{"compound": "La2CoZnC", "space_group": "P4/mmm", "method": "r2SCAN", "plasma frequency [eV]": 2.65, "rms Fermi velocity [×10⁵ m/s]": 3.03, "resistivity times mean free path [×10⁻¹⁶ Ω m²]": 23.5, "lowest plasma frequency [eV]": 2.62, "highest plasma frequency [eV]": 2.70, "resistivity times mean free path along best axis [×10⁻¹⁶ Ω m²]": 20.6}
{"compound": "PtGaF6", "space_group": "P-1", "method": "r2SCAN", "field gradient Vzz (Ga) [×10²¹ V/m²]": -8.64, "field gradient's asymmetry (Ga)": 0.07, "quadrupole coupling size (Ga) [MHz]": 35.7, "highest NQR line (Ga) [MHz]": 17.9}
{"compound": "Y6PdZn5", "space_group": "Immm", "method": "r2SCAN", "elastic constant (C11) [GPa]": 126, "elastic constant (C12) [GPa]": 50.1, "elastic constant (C13) [GPa]": 33.2, "elastic constant (C22) [GPa]": 108, "elastic constant (C23) [GPa]": 50.8, "elastic constant (C33) [GPa]": 126}
{"compound": "Ag3(AsF6)I2", "space_group": "C2/m", "method": "r²SCAN+rVV10", "formation energy [eV/atom]": -1.50}
{"compound": "HfNbGeC", "space_group": "P-3m1", "method": "r2SCAN", "mean interband ε2 from 800 to 2500 nm": 35}
{"compound": "Tl5Br6", "space_group": "C2/m", "method": "r²SCAN+rVV10", "formation energy [eV/atom]": -0.82}
{"compound": "NaCuAlF6", "space_group": "P-31c", "method": "r2SCAN", "magnetisation [T]": 0.11}
{"compound": "PaInGe2", "space_group": "P4/mmm", "method": "r2SCAN", "formation energy [eV/atom]": -0.37}